{"formula": "IrSi2", "sg": "I4/mcm", "xc": "GGA-PBEsol", "formation energy [eV per atom]": -0.45}
{"formula": "ScAlN2", "sg": "P-4m2", "case": "-1% biaxial strain in the (001) plane", "xc": "LC-ωPBE", "theoretical smallest direct gap [eV]": 9.536}
{"formula": "Sr2YLuAg2Se6", "sg": "Cm", "xc": "PET-MAD-S 1.6 (machine-learned potential)", "shear modulus (Hill average) [GPa]": 25.34, "Young's modulus (Hill average) [GPa]": 65.55, "highest zone-centre vibration of the computed cell [cm⁻¹]": 200.8, "energy of mixing from SrYAgSe3 and SrLuAgSe3 in the C2/m structure [meV/atom]": -0.069, "Poisson's ratio (Hill average)": 0.293, "longitudinal speed of sound in a polycrystal [km/s]": 3.795}
{"formula": "Ga3AlPBi3", "sg": "Amm2", "xc": "GGA-PBEsol", "volume [Å³ per atom]": 28.7}
{"formula": "aluminum oxide", "sg": "R3m", "xc": "LDA (VWN)", "theoretical smallest direct gap [eV]": 4.214, "observed": "Al2O3 (α, R-3c): band gap 8.8 eV (300 K)"}
{"formula": "BaNiO3", "sg": "P63mc", "case": "+3% uniaxial strain along [11-20]", "xc": "mBEEF", "theoretical smallest direct gap [eV]": 1.954}
{"formula": "Sr5Ga", "sg": "P4/mmm", "case": "on the lattice of Ca5Ga", "xc": "GGA-PBEsol", "density of states within about 0.2 eV of the Fermi level [states/eV per atom]": 1.042, "Drude plasma energy (mean over directions) [eV]": 2.292, "Drude plasma energy (in the basal plane) [eV]": 2.687, "Drude plasma energy (along c) [eV]": 1.151, "resistivity times mean free path, ρλ (mean over directions) [10⁻¹⁶ Ω m²]": 29.59, "resistivity times mean free path, ρλ (in the basal plane) [10⁻¹⁶ Ω m²]": 22.06}
{"formula": "chalcopyrite ZnGeAs2", "sg": "I-42d", "xc": "PBE0", "theoretical smallest direct gap [eV]": 1.616, "observed": "band gap 1.15 eV (chalcopyrite, at Γ)"}
{"formula": "BaSrCuZn", "sg": "R3m", "case": "on the lattice of BaSrPtZn", "xc": "r2SCAN+D3(BJ)-ATM", "remark": "doubtful", "mean Fermi velocity [10⁵ m/s]": 3.790}
{"formula": "Ge2BiInTe5", "sg": "Cm", "xc": "GGA-PBEsol", "formation energy [eV per atom]": -0.11}
{"formula": "SrIn2PbCl6", "sg": "R3", "xc": "r2SCAN meta-GGA", "formation energy [eV per atom]": -1.62}
{"formula": "Ni2Al", "sg": "I4/mcm", "case": "at 8 gigapascals", "xc": "r2SCAN+SOC", "density of states within about 0.2 eV of the Fermi level [states/eV per atom]": 0.557}
{"formula": "VPd2Au", "sg": "P4/mmm", "case": "-1.5% uniaxial strain parallel to [100]", "xc": "HISS+SOC", "theoretical band gap [eV]": 0.00}
{"formula": "Ca3SnSe4", "sg": "P4/mmm", "case": "-0.8% biaxial strain in the (001) plane", "xc": "r2SCAN meta-GGA", "energy relative to the unstrained cell [meV/atom]": 1.463, "mean in-plane stress, positive in tension [GPa]": -1.127}
{"formula": "TaMn", "sg": "Pm-3m", "xc": "r2SCAN meta-GGA", "bulk modulus [GPa]": 253}
{"formula": "BaSn2Te3", "sg": "P-3m1", "xc": "GGA-PBEsol", "hole mass (harmonic mean over directions) [m_e]": 0.182, "shear modulus (Hill average) [GPa]": 23.04, "Young's modulus (Hill average) [GPa]": 58.16, "elastic constant C11 [GPa]": 67.85, "elastic constant C12 [GPa]": 17.64}
{"formula": "half-Heusler TiRhBi", "xc": "PET-OMat-S (machine-learned potential)", "shear modulus (Hill average) [GPa]": 34.68, "Young's modulus (Hill average) [GPa]": 94.67, "elastic constant C11 [GPa]": 164.2, "elastic constant C12 [GPa]": 92.99, "elastic constant C44 [GPa]": 34.09, "Poisson's ratio (Hill average)": 0.365}
{"formula": "NaCl-type strontium oxide", "xc": "r2SCAN+D4", "static dielectric constant": 16.7, "observed": "static permittivity 13.3 (273 K, at 2 MHz)"}
{"formula": "Cs2K2SSe", "sg": "R3m", "xc": "RS-DDH", "theoretical band gap [eV]": 3.81}
{"formula": "Sc2InAlN4", "sg": "Cmmm", "case": "-1% isotropic strain within the (100) plane", "xc": "r2SCAN meta-GGA", "lattice constant a [Å]": 6.329, "lattice constant b [Å]": 8.842, "lattice constant c [Å]": 3.098, "density [g/cm³]": 5.513, "mean distance to the nearest neighbour [Å]": 2.161, "shortest distance from Sc to its first shell of neighbours [Å]": 2.215}
{"formula": "TaNO", "sg": "C2/m", "case": "-3% uniaxial strain parallel to [001]", "xc": "r2SCAN meta-GGA", "longest distance from Ta to its first shell of neighbours [Å]": 2.324, "mean transverse strain [%]": 0.962}
{"formula": "SrCaSc2P2O2", "sg": "Pm", "xc": "GGA-PBEsol", "volume [Å³ per atom]": 22.1}
{"formula": "Sn5SiN8", "sg": "Pm", "xc": "r2SCAN meta-GGA", "mean distance from Si to its 4 nearest neighbours [Å]": 1.811, "mean distance from Sn to its 4 nearest neighbours [Å]": 2.034}
{"formula": "SrCuSi", "sg": "P-6m2", "case": "at the lattice parameters of SrGaSi", "xc": "WC", "density of states within about 0.2 eV of the Fermi level [states/eV per atom]": 0.618, "mean Fermi velocity [10⁵ m/s]": 4.806}